First-principles data

crystal  symmetry  method  work function φ [eV]
NbPd2(0 1 3) surface  Immm  r2SCAN  4.5
NaRh4As12(1 0 0) surface  Im-3  PBEsol  4.7